Computed values

| formula | space group | system | functional | DOS near E$_{F}$ (about ±0.4 eV) [states/eV per atom] |
|---|---|---|---|---|
| PdCuTe2Se2 | P2/m | 1 + 1 superlattice | HSEsol | 0.382 |